Computed values

r2SCAN on HSE06 geometries gives the Ni interstitial in 4H-SiC in P6$_{3}$mc (4H polytype, charge +1, spin 1/2, about Cs symmetry, nucleus: C with 4 Si at 1.85 to 2.00 Å and 1 Ni at 1.95 Å, 1.95 Å from the atom with the most spin, mean of 2 alike) (remark: in a test radical the isotropic part was over 25% off the all-electron value) an isotropic ¹³C hyperfine coupling constant of 7.31 MHz and a dipolar ¹³C hyperfine coupling constant T (A∥ = a$_{iso}$ + 2T) of 7.15 MHz.